Computed values

When zinc-blende AlN(110) surface (slab thickness = 4.6 Å) is calculated with DFT-PBE (remark: doubtful: it includes the strain energy of another functional's geometry), the surface formation energy is 2.36 J m⁻².

We ran DFT-r2SCAN on AlB2-type ZrB$_2$(11$\bar{2}$0) surface (slab thickness = 6.3 Å) and found that its surface formation energy is 3.50 J m⁻².

When Pb$_2$SeTe(11$\bar{2}$0) surface [R$\bar{3}$m] (slab thickness = 6.8 Å) is calculated with PET-OMat-S (machine-learned potential), the surface formation energy is 0.45 J m⁻².

We ran DFT-PBE on TiMo$_4$(110) surface [I4/m] (slab thickness = 5.0 Å) and found that its surface formation energy is 3.11 J m⁻².

We ran MACE-MPA-0 (machine-learned potential) on the (110) surface of NiSi2 [Fm-3m] (9.6 Å film) and found that its surface formation energy is 1.17 J m⁻².

We ran DFT-PBE on ZrTiSi$_2$(010) surface [P2$_1$/m] (slab thickness = 5.6 Å) and found that its surface formation energy is 1.80 J m⁻².

When Pb$_2$SSe(11$\bar{2}$0) surface [R$\bar{3}$m] (slab thickness = 8.5 Å) is calculated with DFT (LDA) (remark: doubtful: it includes the strain energy of another functional's geometry), the surface formation energy is 0.54 J m⁻².

When Ba$_2$N(10$\bar{1}$1) surface [R$\bar{3}$m] (slab thickness = 10.1 Å) is calculated with WC (remark: doubtful: it includes the strain energy of another functional's geometry), the surface formation energy is 0.29 J m⁻².

When Co$_3$Ir(0001) surface [P6$_3$/mmc] (slab thickness = 8.2 Å) is calculated with DFT-PBEsol (remark: doubtful: it includes the strain energy of another functional's geometry), the surface formation energy is 2.60 J m⁻².

We ran DFT-PBE on B1 HfN(001) surface (slab thickness = 11.3 Å) and found that its surface formation energy is 1.48 J m⁻².

We ran PET-OMat-S (machine-learned potential) on the (110) surface of PtNiSi2 [P4mm] (9.2 Å film) (remark: doubtful: the cells may differ in a second way, such as a distortion that only some of them made, so their differences needn't come from the stated change) and found that its surface formation energy is 0.71 J m⁻².

We ran DFT-PBE on Ni$_2$AuIn$_2$(11$\bar{2}$0) surface [P3m1] (slab thickness = 4.3 Å) (remark: doubtful: it includes the strain energy of another functional's geometry) and found that its surface formation energy is 1.08 J m⁻².

We ran revPBE on B1 ScN(110) surface (slab thickness = 6.3 Å) (remark: doubtful: it includes the strain energy of another functional's geometry) and found that its surface formation energy is 2.49 J m⁻².

We ran EAM (force field) on L10 NiPt(110) surface (slab thickness = 5.7 Å) and found that its surface formation energy is 2.48 J m⁻².

When zinc-blende AlP(110) surface [F$\bar{4}$3m] (slab thickness = 9.7 Å) is calculated with SCAN (remark: doubtful: it includes the strain energy of another functional's geometry), the surface formation energy is 1.07 J m⁻².

When CuInSSe(010) surface [Cc] (slab thickness = 8.1 Å) is calculated with optB88-vdW (remark: doubtful: it includes the strain energy of another functional's geometry), the surface formation energy is 0.54 J m⁻².

When ZrTiCS(11$\bar{2}$0) surface [R3m] (slab thickness = 10.0 Å) is calculated with DFT-PBE, the surface formation energy is 1.91 J m⁻².

We ran MACE-MPA-0 (machine-learned potential) on matlockite-type SrFCl(100) surface (slab thickness = 8.3 Å) and found that its surface formation energy is 0.39 J m⁻².

When FeCoB$_2$(100) surface [I$\bar{4}$m2] (slab thickness = 7.3 Å) is calculated with MACE-MPA-0 (machine-learned potential), the surface formation energy is 2.73 J m⁻².

When SnGeO$_4$(010) surface [Cmmm] (slab thickness = 10.0 Å) is calculated with DFT-r2SCAN (remark: doubtful: it includes the strain energy of another functional's geometry), the surface formation energy is 1.34 J m⁻².

When Ti$_5$VN$_6$(100) surface [C2/m] (slab thickness = 18.8 Å) is calculated with r2SCAN+rVV10 (remark: doubtful: it includes the strain energy of another functional's geometry), the surface formation energy is 1.60 J m⁻².

We ran DFT-PBEsol on the (010) surface of ZrTiN2 [Pmmn] (8.8 Å film) and found that its surface formation energy is 1.52 J m⁻².

When YAlO$_3$(11$\bar{2}$0) surface [R$\bar{3}$c] (slab thickness = 5.3 Å) is calculated with DFT-PBE, the surface formation energy is 1.12 J m⁻².

When ilmenite-type ZnTiO$_3$(0001) surface (slab thickness = 4.6 Å) is calculated with PBE+U (remark: doubtful: it includes the strain energy of another functional's geometry), the surface formation energy is 0.78 J m⁻².